Compound	Theory	Remark	Intrinsic activation energy of the surface step, from the adsorbed reactant [eV]
reaction Ti(N(CH3)2)2* → Ti(N(CH3)2)* + N(CH3)2* on Si-terminated C49-TiSi2(021) (axes a < c < b)	optB88-vdW//rev-vdW-DF2	the same calculation in rev-vdW-DF2 missed its lab check	0.34